DFT results

* bilayer of H-WSTe (S-W-Te from the bottom) on WSe2 midway between AbA BaB and AbA CbC stacking, stacking listed bottom to top, anions in uppercase, layers strained to a common in-plane lattice constant: rev-vdW-DF2 in Quantum ESPRESSO on VASP's geometries (remark: not checked against measurements; sensitive to the choice of valence shells) stacking energy relative to AbA BaB 18.92 meV per unit cell
* bilayer of WSSe (Se-W-S from the bottom) on WSSe (S-W-Se from the bottom) midway between AbA BaB and AbA CbC stacking, stacking listed bottom to top, anions in uppercase: HSE06-D3(BJ) on r2SCAN+rVV10 geometries (remark: not checked against measurements; sensitive to the layer spacing, which this method didn't relax) stacking energy relative to AbA BaB 44.50 meV per unit cell
* a bilayer of WSSe (S-W-Se from the bottom) on MoSe2 with its upper layer shifted 1/6 of the cell's long diagonal from AbA AcA stacking, sites lettered from the bottom, anions in capitals, strained to a common lattice, AbA BaB is at 1/3: r2SCAN+rVV10 (remark: not checked against measurements) stacking energy relative to AbA BaB 44.95 meV per unit cell, vertical separation between the closest atomic planes of neighboring layers 3.517 Å, electrostatic potential offset between vacuum plateaus (top minus bottom) 674.7 mV
* AP-stacked MoS2/WS2 vdW heterobilayer (bottom → top, AbA CbC), stacking listed bottom to top, anions in uppercase, layers strained to a common in-plane lattice constant: DFT (LDA) (remark: not checked against measurements) stacking energy relative to AbA BaB 27.56 meV per unit cell, vertical separation between the closest atomic planes of neighboring layers 3.039 Å, electrostatic potential offset between vacuum plateaus (top minus bottom) 38.0 mV, interlayer shear mode frequency in the rigid-layer approximation 14.7 cm-1, rigid-layer breathing mode frequency 28.2 cm-1
* bilayer of WSSe (S-W-Se from the bottom) on MoSSe (Se-Mo-S from the bottom) in AbA AcA stacking, stacking listed bottom to top, anions in uppercase, layers strained to a common in-plane lattice constant: rev-vdW-DF2 (remark: not checked against measurements; sensitive to the choice of valence shells) stacking energy relative to AbA BaB 71.12 meV per unit cell, vertical separation between the closest atomic planes of neighboring layers 3.595 Å
* antiparallel bilayer of H-WTe2 on H-MoTe2 in AbA CbC stacking, stacking listed bottom to top, anions in uppercase, layers strained to a common in-plane lattice constant: optB86b-vdW (remark: not checked against measurements; sensitive to the choice of valence shells) stacking energy relative to AbA BaB 45.53 meV per unit cell, vertical separation between the closest atomic planes of neighboring layers 3.623 Å
* a bilayer of MoSSe (S-Mo-Se from the bottom) on MoSe2 midway between AbA BaB and AbA CbC stacking, sites lettered from the bottom, anions in capitals, strained to a common lattice: HSE06-D3(BJ) on r2SCAN+rVV10 geometries (remark: not checked against measurements; sensitive to the layer spacing, which this method didn't relax) stacking energy relative to AbA BaB 31.30 meV per unit cell
* a bilayer of H-MoSTe (Te-Mo-S from the bottom) on WSe2 midway between AbA BaB and AbA CbC stacking, sites lettered from the bottom, anions in capitals, strained to a common lattice: HSE06-D3(BJ) on r2SCAN+rVV10 geometries (remark: not checked against measurements; sensitive to the layer spacing, which this method didn't relax) stacking energy relative to AbA BaB 55.18 meV per unit cell
* bilayer of WSSe (S-W-Se from the bottom) on WSe2 midway between AbA BaB and AbA CbC stacking, stacking listed bottom to top, anions in uppercase, layers strained to a common in-plane lattice constant: r2SCAN+rVV10 (remark: not checked against measurements) stacking energy relative to AbA BaB 21.44 meV per unit cell, vertical separation between the closest atomic planes of neighboring layers 3.318 Å, electrostatic potential offset between vacuum plateaus (top minus bottom) 646.4 mV
* an antiparallel bilayer of WS2 in AbA CbC stacking, sites lettered from the bottom, anions in capitals: HSE06-D3(BJ) on r2SCAN+rVV10 geometries (remark: not checked against measurements; sensitive to the layer spacing, which this method didn't relax) stacking energy relative to AbA BaB 23.94 meV per unit cell
* bilayer of MoSSe (S-Mo-Se from the bottom) midway between AbA BaB and AbA CbC stacking, stacking listed bottom to top, anions in uppercase: HSE06-D3(BJ) on r2SCAN+rVV10 geometries (remark: not checked against measurements; sensitive to the layer spacing, which this method didn't relax) stacking energy relative to AbA BaB 33.40 meV per unit cell
* bilayer of H-MoSTe (Te-Mo-S from the bottom) on MoSe2 with its upper layer shifted 5/12 of the cell's long diagonal from AbA AcA stacking, sites lettered from the bottom, anions in capitals, strained to a common lattice, AbA BaB is at 1/3: r2SCAN+rVV10 (remark: not checked against measurements) stacking energy relative to AbA BaB 12.27 meV per unit cell, vertical separation between the closest atomic planes of neighboring layers 3.499 Å, electrostatic potential offset between vacuum plateaus (top minus bottom) -1401.3 mV